With PBEsol+D3(BJ), we obtain for orthorhombic BaS<sub>2</sub> [Cmce, No. 64] (remark: doubtful: it includes the strain energy of another functional's geometry) a total-energy difference E − E_I4/mmm of -11.44 meV atom⁻¹.